Simulation summary

CdAl4As4Se [R3m]
functional: r²SCAN+rVV10
net magnetic moment μ: 0.00 μB/atom

ZrFeCo [Imma, no. 74]
functional: DFT-r2SCAN
root-mean-square Fermi speed ⟨v_F²⟩^(1/2): 3.06 10⁵ m/s
ħω_p,a: 3.38 eV
b-axis plasma energy ħω_p: 3.45 eV
plasma frequency along the c axis: 3.64 eV

Ti7VN8 [Fm-3m, no. 225]
functional: DFT-PBEsol
modulus of elasticity in shear: 200 GPa
Young's modulus (Y): 493 GPa

TmRh6Si4 [P-6m2, no. 187]
functional: DFT-r2SCAN
remark: 4f moments left out
net magnetic moment μ: 0.00 μB/atom

BiAlO3 [Pcca]
functional: DFT-r2SCAN
density: 7.07 g cm⁻³
cohesive energy: 5.15 eV per atom
measured: BiAlO3 (perovskite, R3c): density = 8.201 g/cm³ (from unit-cell volume)

Ba3(BO3)As [P63/mmc, no. 194], (0001) surface plane
functional: DFT-r2SCAN
remark: may be polar
E_surf: 0.67 J/m2

In6WO12 [R-3, no. 148], fluorine-for-oxygen substitution (F_O)
functional: the study of a defect (r²SCAN, against HSE06's band edges, with one trapped carrier's self-interaction removed)
ΔEf of the defect at midgap under optimal growth conditions for its formation: -1.18 eV

Ca19Ag8N7 [Fm-3m, no. 225]
functional: DFT-r2SCAN
modulus of elasticity in shear: 23 GPa
Young's modulus (Y): 59 GPa

ArCo12Al38 [Cm, no. 8], spin-paired calculation
functional: DFT-r2SCAN
E_f: -0.27 eV per atom

Cu2GaAlSeS3 [P1, no. 1]
functional: a search for surface states (r²SCAN)
remark: may differ on a face or cut of like energy
calculated energy depth to which empty surface states extend into the bandgap: 0.00 eV
calculated intrusion of filled surface bands into the bulk gap: 0.00 eV
calculated portion of the bandgap spanned by surface states: 0.00 eV

AgGa5S8 [F-43m, no. 216]
functional: DFT-r2SCAN
E_f: -0.64 eV per atom

HfTaC [P3m1]
functional: DFT-r2SCAN
remark: the magnetic order is undecided
maximum magnetic moment on an individual atom: 0.06 μ_B
μ_0M_s: 0.09 T
absolute value of the spin polarization at EF: 26 %